{"compound": "SnGeO2", "space_group": "P4/nmm, No. 129", "system": "biaxial ε_∥ = +1.5%, (001) plane", "method": "rVV10", "remark": "without LO-TO splitting", "highest-frequency Γ mode without LO–TO splitting [cm⁻¹]": 491}
{"compound": "ZrGa2-type TiAl2", "system": "+1.5% uniaxial strain parallel to [001]", "method": "MEAM (force field)", "remark": "without LO-TO splitting", "highest-frequency Γ mode without LO–TO splitting [cm⁻¹]": 370}
{"compound": "NaZn2Ge2", "space_group": "I4/mmm, No. 139", "system": "+2% uniaxial strain parallel to [001]", "method": "MACE-MPA-0 (machine-learned potential)", "remark": "without LO-TO splitting", "highest-frequency Γ mode without LO–TO splitting [cm⁻¹]": 218}
{"compound": "aluminum thiophosphate (AlPS4)", "space_group": "I222, No. 23", "method": "rev-vdW-DF2", "remark": "without LO-TO splitting", "highest-frequency Γ mode without LO–TO splitting [cm⁻¹]": 564}
{"compound": "TaWMoS6", "system": "nanosheet, +2.4% equibiaxial in-plane strain", "method": "r²SCAN", "remark": "without LO-TO splitting", "highest-frequency Γ mode without LO–TO splitting [cm⁻¹]": 403}
{"compound": "NiZnGa2", "space_group": "P-3m1, No. 164", "system": "at 4 GPa", "method": "PBEsol", "remark": "without LO-TO splitting", "highest-frequency Γ mode without LO–TO splitting [cm⁻¹]": 296}
{"compound": "NbMoS4", "space_group": "R3m, No. 160", "method": "GFN1-xTB (tight binding)", "remark": "without LO-TO splitting", "highest-frequency Γ mode without LO–TO splitting [cm⁻¹]": 393}
{"compound": "ZrHf5C6", "space_group": "C2/m, No. 12", "method": "MACE-MPA-0 (machine-learned potential)", "remark": "without LO-TO splitting", "highest-frequency Γ mode without LO–TO splitting [cm⁻¹]": 649}
{"compound": "Al4P2BiSb", "space_group": "Pmm2, No. 25", "method": "PBE", "remark": "without LO-TO splitting", "highest-frequency Γ mode without LO–TO splitting [cm⁻¹]": 367}
{"compound": "FeSe", "system": "sheet", "method": "PBE", "remark": "doubtful; without LO-TO splitting", "highest-frequency Γ mode without LO–TO splitting [cm⁻¹]": 330}
{"compound": "HfTiSiGe", "space_group": "Pmm2, No. 25", "method": "MACE-MPA-0 (machine-learned potential)", "remark": "doubtful; without LO-TO splitting", "highest-frequency Γ mode without LO–TO splitting [cm⁻¹]": 319}
{"compound": "LaIrSi3", "space_group": "I4mm", "system": "-1.5% biaxial strain in the (110) plane", "method": "r²SCAN", "remark": "without LO-TO splitting", "highest-frequency Γ mode without LO–TO splitting [cm⁻¹]": 395}